Computed values

a shorted capacitor of polar (Pca21) Hf0.5Zr0.5O2 (001) between Ti-ended TiN(111) electrodes (8 cation planes thick, ordered alloy, rock-salt TiN strained to fit the film, abrupt single-domain model, polarization counted from cubic fluorite, with 1/2 O removed and 1/2 F added for each outermost cation at its top interface) was studied in TASK on r2SCAN+rVV10 geometries (remark: not checked against measurements), where its Δ[(φ<sub>n</sub>,top + φ<sub>n</sub>,bottom)/2] between polarization states (up − down) equals 0.22 eV. Within HSE06 on r2SCAN geometries, an O atom (bonded to 3 In; 2.93 Å from the defect) at interstitial H (charge -1; as a hydroxyl; nearest metals In at 2.3 Å, Zn at 2.4 Å, In at 2.5 Å, In at 2.7 Å and In at 2.9 Å) in amorphous In-Ga-Zn oxide (In:Ga:Zn = 10:1:1) (remark: such values missed their lab check; a learned potential made the glass; it may ionize in a larger cell; metals trap two of the electrons, and in HSE06 such forms are almost never as stable as charge +1; includes a lasting rearrangement of the glass) is found to have a ¹⁷O NMR quadrupolar coupling parameter C_Q of 5.73 MHz. Within ωB97M-V//r2SCAN+rVV10, CO<sub>2</sub>/GaN(0001) with OH and H<sub>2</sub>O on the top-layer Ga atoms in a 3:1 ratio (undissociated, 0.95 molecules/nm²) (remark: not checked against measurements; the slab has an unscreened polarization field; the surface is metastable, as it has a lower form; at best metastable, as a reacted form is lower in r2SCAN+rVV10) is found to have an adsorption energy E<sub>ads</sub> (negative = exothermic) of -0.30 eV. Within rev-vdW-DF2, Pd_Mo defect at a depth of 4.6 Å in Mo/Si-terminated tetragonal MoSi<sub>2</sub>(110) is found to have a height of the palladium atom over the uppermost atoms of the pristine surface of -4.51 angstrom, an off-site displacement of Pd of 0.05 angstrom, a r(Pd–nearest Si) of 2.64 angstrom, a r(Pd–nearest Mo) of 3.18 angstrom, a net Bader charge of Pd of -0.61 e and a largest shift in a host atom's position of 0.10 angstrom. the N<sub>2</sub>H<sub>4</sub>* → NH<sub>2</sub>NH* + H* step on an Ru(0001) slab with 1.3 chd per nm² already adsorbed (1.59 nm² cell, chd: 1,3-cyclohexadiene) was studied in RPBE//rev-vdW-DF2 (remark: the search may have missed a lower arrangement of the layer; the clean surface's cell may differ in width), where its coverage-induced shift of the transition-state energy from its clean-surface value, both relative to the gas phase equals 0.30 eV. the reaction Co(iPr-dad)2* → Co(CH3CH(CH3)NCHCNCH(CH3)CH3)(iPr-dad)* + H* on Si-terminated CoSi2(111) precovered with 0.7 iPr-dad per nm² (1.49 nm² cell, iPr-dad: 1,4-diisopropyl-1,4-diazabutadiene) was studied in harmonic transition-state theory on rev-vdW-DF2 (remark: this method missed its lab check on clean surfaces' barriers; any barrier to entering the layer is left out; may be too fast, as any rise to the separated fragments isn't counted), where its log10(reaction probability per collision from the gas) at 300 °C, site blocking by the layer ignored equals -5.2. Within harmonic transition-state theory on RPBE//rev-vdW-DF2, the reaction Ti(C6H6)2* → Ti(cyclo[CCHCHCHCHCH])(C6H6)* + H* on Si-terminated C54-TiSi2(111) precovered with 5.5 I per nm² (supercell area of 1.82 nm²) (remark: the barrier may be too low, as DFT didn't follow the whole path; may be too fast, as any rise to the separated fragments isn't counted; the reactant is unbound in this method, so this means little) is found to have a log10 k<sub>f</sub>(200 °C) in s⁻¹ of -4.7, a log10 k<sub>f</sub>(300 °C) in s⁻¹ of -1.8 and a log10 k<sub>f</sub>(400 °C) in s⁻¹ of 0.3. the gas-phase dissociation Hf(allyl)(NMe2)3 → Hf(allyl)(NMe2)2 + NMe2 was studied in B2GP-PLYP-D3(BJ)//ωB97X-D3(BJ) (remark: not checked against measurements), where its 0 K bond dissociation energy equals 3.64 eV. initially bare 4H-SiC(11-20), after adsorbing 7.5 S per nm² (1.07 nm² cell) was studied in r2SCAN+rVV10 (remark: this method missed its lab check on level shifts), where its vacuum level shift relative to the unmodified surface, referenced to the electrostatic potential deep in the slab equals 0.29 eV. Within optB86b-vdW on r2SCAN geometries, silver diffusing interstitially in V<sub>2</sub>N in P-31m (remark: not checked against measurements) is found to have a migration barrier within the (001) plane of 1.57 eV, a migration energy for three-dimensional diffusion of 3.04 eV and a formation energy of the highest transition state for Ag migration, referenced to bulk Ag of 8.25 eV. The reaction O-SiHMe2* + H2O → O-SiMe2(OH)* + H2 (co-reactant's ligand exchange; following O-H* + SiH2Me2 → O-SiHMe2* + H2; the grafted Si is bonded to one O of the surface) on α-cristobalite SiO<sub>2</sub>(101) with a single-silanol surface concentration of 4.9 × 10¹⁴ cm⁻² (cell area 1.63 nm²) was studied in rev-vdW-DF2//r2SCAN+rVV10 (remark: not checked against measurements), where its E<sub>ads</sub> before reaction (negative = bound) equals -0.65 eV, its reaction energy after byproduct desorption, relative to the separated reactants equals -1.35 eV, its energy change on going from infinitely separated reactants to surface-bound products, before any desorb equals -1.42 eV and its desorption energy E<sub>des</sub> of the gaseous product equals 0.07 eV. Within LAK on r2SCAN geometries, an O atom (bonded to 4 In; 3.56 Å from the defect) at an O vacancy holding one H (charge -1; as H on metal; the missing O was bonded to 4 In; nearest metals In at 2.0 Å, In at 2.1 Å, In at 2.3 Å, In at 2.4 Å and In at 3.8 Å) in a-InGaO (In:Ga = 1:1) (remark: such values missed their lab check; a learned potential made the glass; it may ionize in a larger cell; metals trap two of the electrons, and in HSE06 such forms are almost never as stable as charge +1) is found to have a ¹⁷O NMR quadrupolar coupling parameter C_Q of 2.03 MHz. Within PBEsol, w-Zn<sub>0.67</sub>Mg<sub>0.33</sub>O with 8.33% In and 4.17% compensating vacancies on the cation sublattice (zero stress, single Zn<sub>26</sub>Mg<sub>16</sub>In<sub>4</sub>O<sub>48</sub> SQS, homogeneous polarization switching via the nonpolar h-BN-like phase) (remark: the same calculation in r2SCAN+rVV10 missed its lab check; real films switch at far lower fields) is found to have a theoretical intrinsic coercivity from the steepest slope of the polarization-reversal path, forward of 3.7 MV/cm and an intrinsic coercive field from the maximum slope of the switching path, backward of 2.9 MV/cm. an O vacancy near the interface of amorphous La2O3 on amorphous SiO2 (3.3 Å into the amorphous SiO2 from interface 2, at a site bonded to 2 Si) was studied in HISS (remark: one site in one model; shallow levels aren't counted; a nearby site is lower; a lower state of another sort isn't counted), where its lowest-formation-energy charge state with the Fermi level at the valence band edge of amorphous La<sub>2</sub>O<sub>3</sub> equals 2 e and its q(E<sub>F</sub> = E<sub>CBM</sub>), a-La<sub>2</sub>O<sub>3</sub> equals 0.00 e. Cleavage on the (100) plane of CdTe in F-43m (cleavage between adjacent Te and Cd planes spaced 1.64 Å apart) was studied in r2SCAN (remark: may depend on the slab's thickness), where its energy per unit area to pull the two halves far apart without relaxation equals 2.275 J/m². Within r2SCAN, an N vacancy near the interface of Si3N4 on Si(001) (3.7 Å into the amorphous Si3N4 from interface 1) (remark: one site in one model; shallow levels aren't counted) is found to have a preferred charge state for a Fermi level at the Si valence-band edge of 1 e and a stable defect charge at the n-type limit of the Si gap (E<sub>F</sub> = E<sub>CBM</sub>) of -1 e.